Computed values

## ordered WS1.75Se0.25 in P3m1, Vac_{S}× (site 1 of 7), 48-atom cell, from the pure elements
LDA results
remark: doubtful: it includes the strain energy of another functional's geometry
energy of formation: 3.64 eV

## rutile O2Ru (001) surface, 6.2 Å film
GGA-PBE results
electronic DOS in a window of about ±0.2 eV centered on the Fermi energy: 0.610 states/eV per atom